Calculated properties

When LiSbSiO5 in No. 15 is calculated with r²SCAN shifted to the HSE06 gap, the refractive index at 589 nm (at 56° from a) is 1.70, the refractive index at 589 nm (at 28° from c) is 1.70 and the refractive index at 589 nm (along b) is 1.72. We ran r²SCAN+rVV10 shifted to the HSE06 gap on Cu2HgI3Cl in No. 8 and found that its refractive index at 589 nm (at 33° from a) is 2.31, its refractive index at 589 nm (along b) is 2.73 and its refractive index at 589 nm (at 29° from c) is 2.94. When CoF2 in No. 62 is calculated with r²SCAN+U shifted to the HSE06 gap, the refractive index at 589 nm (along a) is 1.55, the refractive index at 589 nm (along b) is 1.56 and the refractive index at 589 nm (along c) is 1.51. Experiment gives CoF2 (P42/mnm) a refractive index of 1.52 (at 589 nm, in the basal plane) and a refractive index of 1.547 (at 589 nm, along c). We ran r²SCAN+U shifted to the HSE06 gap on SrYCr2O8 in F222 and found that its refractive index at 589 nm (along a) is 1.94, its refractive index at 589 nm (along b) is 0.92 and its refractive index at 589 nm (along c) is 1.09. When KLiMnBr4 in No. 11 is calculated with r²SCAN+U+rVV10 shifted to the HSE06 gap, the refractive index at 589 nm (along b) is 1.77, the refractive index at 589 nm (at 17° from c) is 1.78 and the refractive index at 589 nm (at 29° from a) is 1.82. We ran r²SCAN shifted to the HSE06 gap on CmIrH6 in No. 166 and found that its refractive index at 589 nm (across c) is 2.70 and its refractive index at 589 nm (along c) is 2.76. We ran r²SCAN shifted to the HSE06 gap on Ge7Si9 in Pm and found that its refractive index at 589 nm (along b) is 4.09, its refractive index at 589 nm (nearly perpendicular to the bc plane) is 4.10 and its refractive index at 589 nm (at 5° from c) is 4.12. We ran r²SCAN shifted to the HSE06 gap on Cs2KPdF6 in No. 139 and found that its refractive index at 589 nm (across c) is 1.60 and its refractive index at 589 nm (along c) is 1.59.